Computed values

Task: estimate the HSE06 result for GeSiS4 in P-42c.
Answer: calculated E_g^dir 2.18 eV

Q: What does HSE06 give for BaSrNI in No. 10?
A: The calculated E_g^dir is 2.09 eV.

Task: estimate the HSE06 result for RbSbClF5 in Cmcm.
Answer: calculated E_g^dir 5.62 eV

Task: estimate the HSE06 result for β-AgBiSe2.
Answer: calculated E_g^dir 1.40 eV

Task: estimate the HSE06 result for ZnBeTe2 in No. 160.
Answer: calculated E_g^dir 3.02 eV

As measured, BaO (NaCl type, Fm-3m) has a smallest direct gap of 3.98 eV (single crystal, 2 K, direct gap at X point).
Task: estimate the r²SCAN result for BaO in Cmcm.
Answer: calculated E_g^dir 2.65 eV

Task: estimate the HSE06 result for 2H-BaNiO3 in P63/mmc.
Answer: calculated E_g^dir 3.26 eV

Q: What does PBE give for CdSb2O6 in No. 162?
A: The calculated E_g^dir is 1.74 eV.

Q: What does HSE06 give for NaTl2TaTe4 in I-42m?
A: The calculated E_g^dir is 1.80 eV.

As measured, AgInSe2 (I-42d) has a band gap of 1.24 eV (chalcopyrite).
Task: estimate the HSE06 result for chalcopyrite AgInSe2 in I-42d.
Answer: calculated E_g^dir 0.93 eV

Q: What does r²SCAN+rVV10 give for KB2F7 in No. 5?
A: The calculated E_g^dir is 8.85 eV.

Task: estimate the HSE06 result for RbAc2CuTeSe3 in No. 63.
Answer: calculated E_g^dir 2.25 eV

Q: What does HSE06 give for PtHf2Se4S2 in No. 156?
A: The calculated E_g^dir is 1.74 eV.

Task: estimate the r²SCAN+rVV10 result for Li2HgO2 in No. 139.
Answer: calculated E_g^dir 3.48 eV

Task: estimate the optB86b-vdW result for GeBrCl in No. 31.
Answer: calculated E_g^dir 2.42 eV

Q: What does HSE06 give for SrCaNH in No. 160?
A: The calculated E_g^dir is 2.83 eV.

Task: estimate the HSE06 result for BaP2 in P21/c.
Answer: calculated E_g^dir 1.12 eV

Task: estimate the HSE06 result for Cs2ReI6 in Fm-3m.
Answer: calculated E_g^dir 2.05 eV

Q: What does HSE06 give for K4Zr3Se14 in C2/c?
A: The calculated E_g^dir is 2.25 eV.

Task: estimate the HSE06 result for PbSiTeO6 in No. 149.
Answer: calculated E_g^dir 4.23 eV, calculated band gap with SOC 3.87 eV, D_calc 6.47 g/cm^3 and energy relative to competing phases 21 meV/atom

Task: estimate the HSE06 result for CuAlAsI in Pmm2.
Answer: calculated E_g^dir 1.18 eV, D_calc 4.59 g/cm^3 and energy relative to competing phases 219 meV/atom

Task: estimate the HSE06 result for InBr3 in C2/m.
Answer: calculated E_g^dir 3.74 eV

Task: estimate the r²SCAN result for wollastonite (CaSiO3) in No. 2.
Answer: calculated E_g^dir 5.72 eV

Q: What does HSE06 give for InI in No. 63?
A: The calculated E_g^dir is 1.81 eV.

Q: What does HSE06 give for GaSCl in No. 62?
A: The calculated E_g^dir is 3.90 eV.

Q: What does HSE06 give for BeAl2S4 in I-42m?
A: The calculated E_g^dir is 4.00 eV.

Q: What does HSE06 give for CuAsTe2 in R3m?
A: The calculated E_g^dir is 0.68 eV, the D_calc is 6.25 g/cm^3 and the energy relative to competing phases is 82 meV/atom.

Q: What does r²SCAN give for BaScO(BO3) in No. 174?
A: The calculated E_g^dir is 4.91 eV.

Task: estimate the HSE06 result for ScGaO3 in R3c.
Answer: calculated E_g^dir 5.75 eV

Task: estimate the HSE06 result for VH2BO5 in No. 2.
Answer: calculated E_g^dir 4.57 eV

Q: What does HSE06 give for KLiO2 in P63/mmc?
A: The calculated E_g^dir is 3.51 eV.

Task: estimate the HSE06 result for CdI2-type MgI2 in P-3m1.
Answer: calculated E_g^dir 4.74 eV